{"compound": "TiTe2", "space_group": "P6_3mc, no. 186", "system": "+3% biaxial strain in the (0001) plane", "method": "DFT (r2SCAN)", "density of states N(E) averaged over approximately EF ± 0.2 eV [states/eV per atom]": 0.460}
{"compound": "In2Al5As4P3", "space_group": "R3m", "system": "-0.5% biaxial strain in the (0001) plane", "method": "DFT (r2SCAN)", "computed E_gap [eV]": 1.2}
{"compound": "Cd2RhMg3", "space_group": "P4/mmm, no. 123", "method": "HSE03", "computed E_gap [eV]": 0.0}
{"compound": "ZnMgTe2", "space_group": "R3m, no. 160", "system": "-0.75% biaxial strain in the (0001) plane", "method": "HLE17", "computed E_gap [eV]": 2.1}
{"compound": "Zr2SbS", "space_group": "R3m, no. 160", "method": "BLYP", "remark": "doubtful: it includes the strain energy of another functional's geometry", "ΔEf [eV per atom]": -1.0}
{"compound": "ZnIrNb", "space_group": "P-6m2, no. 187", "method": "GAM", "cell volume per atom [Å^3/atom]": 15}
{"compound": "SeTe2", "space_group": "P1, no. 1", "system": "-1% biaxial strain in the (001) plane", "method": "r²SCAN+D3(BJ)", "lowest zone-centre optic mode frequency (negative when imaginary) [1/cm]": 47.48}
{"compound": "InWTaC", "space_group": "P-6m2, no. 187", "method": "DFT (r2SCAN)", "density of states N(E) averaged over approximately EF ± 0.2 eV [states/eV per atom]": 0.425}